Calculated properties

zirconium gold germanide (Zr₄AuGe) [I422] by HSE06 -> bulk modulus 125 GPa
Ag3Si [Cmmm] by MACE-MPA-0 (machine-learned potential) -> bulk modulus 82 GPa
sodium thallium indium fluoride (Na₂TlInF₆) [R3] by PBEsol -> bulk modulus 33 GPa
Ag₃SO₄F [P4̄3m] by HISS -> bulk modulus 64 GPa
RbKAu2Se2 [P-3m1] by PBEsol -> bulk modulus 37 GPa
CuAl intermetallic [Pmmn] by PET-OMAD-S (machine-learned potential) -> bulk modulus 113 GPa
indium gallium nitride (InGa₆N₇) [R3m] by PET-OMAD-S (machine-learned potential) -> bulk modulus 169 GPa
gallium telluride (Ga₂Te₃) [Imm2] by PBEsol -> bulk modulus 28 GPa
zinc cadmium aluminum telluride (ZnCd₂Al₂Te₆) [P1] by PBEsol -> bulk modulus 30 GPa
KNaIn2I3Br [Pm] by PET-OMAD-S (machine-learned potential) -> bulk modulus 15 GPa
zinc zirconium oxide (ZnZrO₃) [R3̄] by rigid-ion Morse (force field) -> bulk modulus 148 GPa
Mn₃Co₄Ru₂Bi₃ intermetallic [Imm2] by MACE-MPA-0 (machine-learned potential) -> bulk modulus 158 GPa